First-principles data

AlN (aluminum nitride), Ge<sub>Al</sub>-Zr<sub>Al</sub> associate, lowest-energy structure taken separately for each charge / DD-r²SCAN (remark: not checked against measurements) / relaxation volume in charge state -1 with the Fermi level at the valence band maximum: 16.2 Å3 / relaxation volume in charge state -1 with the Fermi level at the conduction band minimum: 9.1 Å3 / ∂E^f/∂ε<sub>biax</sub>, (001) plane, tensile ε > 0, q = -1, E<sub>F</sub> = VBM: -421 meV/% / dE_f/dε for uniaxial stress ∥ [100] (ε > 0 in tension, q = -1, E<sub>F</sub> = E<sub>VBM</sub>, min. over orientations): -151 meV/% / maximum strain derivative of the defect formation energy over orientations, uniaxial tension along [100], charge state -1, Fermi level at the VBM: -149 meV/%
GaSb (gallium antimonide), Ga<sub>Sb</sub>-Ga<sub>Sb</sub> associate, lowest-energy structure taken separately for each charge / HSE06 (remark: not checked against measurements) / relaxation volume in charge state -2 with the Fermi level at the valence band maximum: -11.0 Å3 / relaxation volume in charge state -2 with the Fermi level at the conduction band minimum: -60.0 Å3 / (dE_f/dε_∥)_min over orientations, (001) biaxial strain, tension positive, q = -2, E<sub>F</sub> = E<sub>VBM</sub>: 20 meV/% / max. slope of formation energy vs. (001) biaxial tensile strain across orientational variants of the defect, q = -2, E<sub>F</sub> = VBM: 87 meV/% / dE_f/dε for uniaxial stress ∥ [110] (ε > 0 in tension, q = -2, E<sub>F</sub> = E<sub>VBM</sub>, min. over orientations): -4 meV/% / maximum strain derivative of the defect formation energy over orientations, uniaxial tension along [110], charge state -2, Fermi level at the VBM: 88 meV/%
monoclinic ZrO2 [P21/c], Al on Zr's site next to Al on Zr's site, in its lowest form at each charge / DD-r²SCAN (remark: not checked against measurements) / relaxation volume in charge state 0: -9.1 Å3 / formation energy sensitivity to equibiaxial tensile strain in the (001) plane for the defect with charge 0, ∂E<sub>form</sub>/∂ε: 401 meV/% / strain derivative of the defect formation energy under uniaxial tension along [100], charge state 0: 74 meV/%
TaN (tantalum nitride) [P-62m], He<sub>i</sub> defect, most stable position, He coordination: 4 Ta + 6 N / r²SCAN (remark: rough, from a coarse k-mesh) / relaxation volume ΔV<sub>rel</sub>: 4.5 Å3
4H-silicon carbide, Si<sub>C</sub>-O<sub>i</sub> associate, lowest-energy structure taken separately for each charge / DD-r²SCAN (remark: not checked against measurements) / relaxation volume in charge state -2 with the Fermi level at the valence band maximum: 24.7 Å3 / relaxation volume in charge state -2 with the Fermi level at the conduction band minimum: 23.7 Å3 / ∂E^f/∂ε<sub>biax</sub>, (001) plane, tensile ε > 0, q = -2, E<sub>F</sub> = VBM: -540 meV/% / dE_f/dε for uniaxial stress ∥ [100] (ε > 0 in tension, q = -2, E<sub>F</sub> = E<sub>VBM</sub>, min. over orientations): -217 meV/% / maximum strain derivative of the defect formation energy over orientations, uniaxial tension along [100], charge state -2, Fermi level at the VBM: -215 meV/%
bixbyite scandia, Ar<sub>i</sub> defect, at the lowest point of the migration energy curve / r²SCAN (remark: not checked against measurements) / relaxation volume in charge state 0: 20.0 Å3
zircon-type ZrSiO<sub>4</sub>, N<sub>O</sub>-P<sub>Si</sub> associate, lowest-energy structure taken separately for each charge / HSE06 (remark: not checked against measurements) / relaxation volume in charge state -2 with the Fermi level at the valence band maximum: 8.7 Å3 / relaxation volume in charge state -2 with the Fermi level at the conduction band minimum: -0.1 Å3 / ∂E^f/∂ε<sub>biax</sub>, (001) plane, tensile ε > 0, q = -2, E<sub>F</sub> = VBM: -49 meV/% / dE_f/dε for uniaxial stress ∥ [100] (ε > 0 in tension, q = -2, E<sub>F</sub> = E<sub>VBM</sub>, min. over orientations): -29 meV/% / maximum strain derivative of the defect formation energy over orientations, uniaxial tension along [100], charge state -2, Fermi level at the VBM: -18 meV/%
BN [F-43m], C on B's site next to C on B's site, in its lowest form at each charge / DD-r²SCAN (remark: not checked against measurements) / relaxation volume in charge state +1 with the Fermi level at the valence band maximum: -0.1 Å3 / relaxation volume in charge state +1 with the Fermi level at the conduction band minimum: 0.5 Å3 / (dE_f/dε_∥)_min over orientations, (001) biaxial strain, tension positive, q = +1, E<sub>F</sub> = E<sub>VBM</sub>: -21 meV/% / max. slope of formation energy vs. (001) biaxial tensile strain across orientational variants of the defect, q = +1, E<sub>F</sub> = VBM: 18 meV/% / dE_f/dε for uniaxial stress ∥ [110] (ε > 0 in tension, q = +1, E<sub>F</sub> = E<sub>VBM</sub>, min. over orientations): -95 meV/% / maximum strain derivative of the defect formation energy over orientations, uniaxial tension along [110], charge state +1, Fermi level at the VBM: 81 meV/%